Simulation summary

Crystal; Space group; Case; Method; Result; lab value
cubic LaSm₃N₄; No. 221; uniaxial strain ε = -1.2% along [110]; PBEsol; "density 8.378 g/cm^3; nearest-neighbor distance averaged over all atoms 2.514 Å; shortest Sm nearest-neighbour distance 2.514 Å; longest Sm bond length in the first coordination shell 2.532 Å; average strain perpendicular to the loading direction 0.312 %"; -
trigonal ScAl₆BN₈; No. 156; -; HSE06; "density 3.320 g/cm^3; nearest-neighbor distance averaged over all atoms 1.839 Å; lattice parameter along the a axis 3.091 Å; unit-cell edge length c 19.93 Å; ⟨dNN⟩ (Sc site, 4-fold coordination) 2.019 Å"; -
cubic CrFe₃Te₄; No. 215; ε_biax = -2% in the (001) plane; PBEsol; "density 6.894 g/cm^3; nearest-neighbor distance averaged over all atoms 2.483 Å; shortest Te nearest-neighbour distance 2.467 Å; longest Te bond length in the first coordination shell 2.567 Å; perpendicular strain ε⊥ along the (001) normal 1.539 %"; -
WMoRuIr5; Pmm2; -; r2SCAN; "density 19.28 g/cm^3; nearest-neighbor distance averaged over all atoms 2.719 Å; lattice parameter along the a axis 3.857 Å; lattice parameter b 3.883 Å; unit-cell edge length c 7.717 Å; ⟨dNN⟩ (W site, 12-fold coordination) 2.733 Å"; -
4H-zinc selenide; No. 186; relaxed from P63mc polymorph 2; r2SCAN; "density 5.270 g/cm^3; nearest-neighbor distance averaged over all atoms 2.453 Å; lattice parameter along the a axis 4.003 Å; unit-cell edge length c 13.11 Å; minimum Zn–neighbor distance d_min 2.452 Å"; ZnSe (F-43m): density = 5.27 g/cm³ (Irtran 4)
rhombohedral AuInSe₂; No. 166; -; r2SCAN; "density 7.071 g/cm^3; nearest-neighbor distance averaged over all atoms 2.490 Å; lattice parameter along the a axis 4.074 Å; unit-cell edge length c 23.02 Å; ⟨dNN⟩ (In site, 6-fold coordination) 2.756 Å"; -
IrCu11; C2/m; -; r2SCAN; "density 10.51 g/cm^3; nearest-neighbor distance averaged over all atoms 2.516 Å; lattice parameter along the a axis 8.497 Å; lattice parameter b 7.716 Å; unit-cell edge length c 4.383 Å; cell angle beta (conventional cell) 101.4 degrees"; -
orthorhombic Ag₂CuInS₄; No. 42; -; r2SCAN; "density 4.948 g/cm^3; nearest-neighbor distance averaged over all atoms 2.345 Å"; -